{"formula": "Pb3HgS2Se2", "sg": "R3m, rhombohedral", "xc": "HSE06", "formation energy [eV per atom]": -0.44}
{"formula": "SnGe2SeTe2", "sg": "P3m1, trigonal", "xc": "LDA", "formation energy [eV per atom]": -0.21}